Benchmark for UAl2 (Fd-3m)

Density. Measurements give 8.28 g/cm³ (MgCu2 type, X-ray diffraction) and 8.1 g/cm³ (293 K). Calculations give 8.2 g/cm³ with r2SCAN and 8.789 g/cm³ with PBEsol.

Band gap. In the lab it is 0 eV (a metal, no gap). Calculations give 0.00 eV with LDA, 0.00 eV with HISS, 0.00 eV with AM05, 0.00 eV with r2SCAN, 0.00 eV with PBEsol+SOC, 0.00 eV with WC, 0.00 eV with r2SCAN+SOC, 0.00 eV with BEEF-vdW, 0.00 eV with PBEsol, 0.00 eV with TM, 0.00 eV with HSE06 and 0.00 eV with optB88-vdW.

C12. Measurements give 39.2 GPa (cubic, single crystal, 298 K, ultrasonic pulse-echo). Calculations give 33.4 GPa with r2SCAN.